Mo(HI)NI3 adsorbed on the Mo/N-terminated (001) surface of β-Mo2N; rev-vdW-DF2 (remark: a bond is so stretched that an adsorbate may be little more than its pieces; close to its periodic image, so may depend on the cell's size; some starts fell apart, so it may be short-lived); shortest bond from adsorbate Mo to surface N 2.19 Å; shortest bond from adsorbate Mo to surface Mo 2.68 Å; shortest bond from adsorbate I to surface Mo 2.86 Å; shortest bond from adsorbate N to surface Mo 2.02 Å; longest Mo-I bond length within the adsorbate 2.91 Å; I-H bond length within the adsorbate 1.65 Å
Pca2_1 HfO2 (111) slab in vacuum (5 cation layers), c-axis polarization, 4 HF added to each side of the slab, in-plane cell area 45 Å²; r2SCAN+rVV10 (remark: not checked against measurements); polar displacement in the film's middle as a share of the bulk's (along the bulk's direction) 77 %; polar displacement of the cations relative to the anions in the film's middle (in-plane magnitude) 0.224 Å; polar displacement of the cations relative to the anions in the film's middle (toward the positive face) 0.066 Å
adsorbate-free Mo(110) surface, ordered monolayer of the phosphonic acid C11H25O4P (R-PO(OH)2 → RPO3H* + ½ H2, R = 11-hydroxyundecyl), coverage 3.58 molecules nm⁻², 1 per surface cell; optB88-vdW on rev-vdW-DF2 geometries (remark: this kind of calculation missed its lab check; such changes were mostly too negative; noisy by about 0.05 eV); change in work function on coating -2.46 eV
gaseous Hf(NMe2)3(OMe), name: tris(dimethylamido)(methoxo)hafnium; ωB97X-D3(BJ); zero-point energy 7.791 eV
w-AlN, C_N–H_i complex, net charge +1, electron spin 1/2, roughly Cs local symmetry; PBEsol on HSE06 geometries; net spin on all the Al atoms 0.09 electrons; net spin on all the C atoms 0.43 electrons; net spin on all the H atoms 0.05 electrons; net spin on all the N atoms 0.44 electrons
the gas-phase reaction MoOBr4 → MoOBr3 + Br; ωB97M-V//PBE0-D3(BJ) (remark: unsure, as CCSD(T) disagrees); bond dissociation enthalpy at 298 K 99.9 kJ/mol; Gibbs energy of reaction at 298 K and 1 bar 54 kJ/mol; Gibbs energy of reaction at 500 K and 1 bar 22 kJ/mol; Gibbs energy of reaction at 700 K and 1 bar -8 kJ/mol
the gas-phase dissociation SiCl2(OMe2)⁺ → SiCl(OMe2)⁺ + Cl; ωB97M-V//ωB97X-D3(BJ) (remark: not checked against measurements); dissociation energy at 0 K 2.46 eV
bare W(110) versus amorphous SiO2 with 4.1 OH per nm², initial uptake of MoCl5 after the inhibitor dichlorodimethylsilane (100 Pa; a full layer wherever it stays), precursor at 10 Pa; transition-state theory on optB88-vdW//r2SCAN+rVV10 (no better than guessing on published processes) (remark: r2SCAN+rVV10 missed its lab check on sticking probabilities; first steps on ideal surfaces, not a film's selectivity; one patch of a glass that a learned potential made; the slab has a lower form; this approach missed its lab check on selectivity; uptake on SiO2 may be too low; uptake on W(110) may be too high); log10 of the uptake rate on W(110) over that on SiO2 (250 °C) 0.0; log10 of the uptake rate on W(110) over that on SiO2 (400 °C) 10.7